Calculated properties

HSE06 on r2SCAN geometries gives a Ga atom (bonded to 4 O; 3.48 Å from the defect) at an O vacancy (charge +2; the missing O was bonded to 2 In and 1 Ga; nearest metals Ga at 1.7 Å, In at 2.5 Å, In at 2.7 Å, Zn at 3.1 Å and In at 3.4 Å) in InGaZnO4 (amorphous, low density, 4.75 g/cm³) (remark: such values missed their lab check; a learned potential made the glass) a ⁷¹Ga QCC (C_Q) of 20.1 MHz.
r²SCAN predicts that Rh substituted at the Ir position in non-crystalline Ir45Ta55 (site average) (remark: a learned potential made the glass) has a Bader charge of Rh of -0.86 e, a volume assigned to rhodium by Bader partitioning of the charge density of 16.9 Å^3, a Rh magnetic moment of 0.0 μ_B and a dNN of Rh of 2.62 Å.